First-principles data

RbMgAsCl6 [P312] | r²SCAN+rVV10 | mean net atomic charge of Rb from Bader analysis 0.89 e | mean net atomic charge of Mg from Bader analysis 1.74 e | mean net atomic charge of As from Bader analysis 1.38 e | mean net atomic charge of Cl from Bader analysis -0.67 e
monoclinic Na2ScNpTe4 [P2/m, no. 10] | HSE06 hybrid DFT | theoretical bandgap 1.45 eV
tetragonal Fr2CaH4 [I4/mmm, no. 139] | r2SCAN meta-GGA | electron effective mass mn* (density of states) 1.9 m_0 | effective conduction band density of states (300 K) 6.5e+19 per cm³ | energy distance from the lowest conduction band to the next 0.85 eV | mh 1.1 m_0 | effective hole mass for density of states calculations 3.0 m_0 | valence band effective density of states Nv at room temperature 1.3e+20 per cm³
tetragonal SrAu9Zn2 [I41/amd, no. 141] | r2SCAN meta-GGA | interband contribution to ε2 at 3 eV 6.0 | interband contribution to ε2 at 5 eV 4.2
orthorhombic Au7Sb3 [Immm, no. 71] | r2SCAN meta-GGA | hyperbolic bandwidth 0.00 eV | mean interband ε″ (800–2500 nm) 64
Hg(NO3)I [Pnma] | HSE06 hybrid DFT | theoretical bandgap 3.62 eV
MnP-type tungsten monophosphide [Pnma, no. 62] | r2SCAN meta-GGA | W 5d PDOS at EF (states/eV/W atom) 0.59 | P 3p PDOS at EF (states/eV/P atom) 0.075
K2ZnSi2O6 [C2221] | r2SCAN meta-GGA | band gap pressure coefficient 80.1 meV/GPa | theoretical volume deformation potential of the band gap aV -4.16 eV | theoretical slope of the minimum direct gap vs. ln(V/V0) -4.15 eV | bulk modulus 52.0 GPa